First-principles data

ωB97X-D3(BJ) predicts that Ru(C6H6) + HBr → RuH(C6H6)Br (gas phase, oxidative addition) has a Br-H distance (reacting bond in the second reactant) of 1.42 Å, a Br-H Mayer bond order (reacting bond in the second reactant) of 0.99 and a Hirshfeld charge on the Br in the second reactant of -0.10 e.